Calculated properties

Q: What does PBEsol ΔSCF on r²SCAN+rVV10 geometries give for a surface Ni atom (bonded to 5 Si, and to Al of the adsorbate; 0.1 Å below the adsorbate-free surface's top heavy atom) beside intact adsorbed AlMe2Cl on clean NiSi(010) (Pnma setting, b the shortest axis) (coverage 0.89 per nm²) (remark: its lab check passed, but had no case like this; the thin slab distorts; the surface is metastable, as it has a lower form; at best metastable, as a reacted form is lower)?
A: The XPS chemical shift of Ni 2p3/2 from the substrate component is -0.35 eV.